First-principles data

Task: estimate the PET-MAD-S 1.6+D3(BJ) (machine-learned potential) result for gamma-Ge3N4 in Fd-3m.
Answer: energy relative to the P63/m phase 85.79 meV per atom